InScCu2O2Te2 (P4mm), at 15 GPa
functional: hybrid DFT (HSE06)
density of states within about 0.2 eV of the Fermi level: 0.170 states/eV per atom

MgScCu₂ (No. 225), (111) plane strained biaxially by +2%, remaining dimensions unchanged
functional: DFT (r2SCAN)
density of states within about 0.2 eV of the Fermi level: 0.645 states/eV per atom
mean Fermi velocity: 5.273 10⁵ m/s
energy relative to the unstrained cell: 8.166 meV/atom
mean in-plane stress, positive in tension: 3.851 GPa

Rb₂NaHgF₆ (No. 225)
functional: DFT (LDA)
remark: doubtful: the average over energy may be far from the value at the Fermi level itself, and can even change the other way
density of states within about 0.2 eV of the Fermi level: 0.812 states/eV per atom

NbHfTaC₃ (No. 44)
functional: r²SCAN+SOC
density of states within about 0.2 eV of the Fermi level: 0.281 states/eV per atom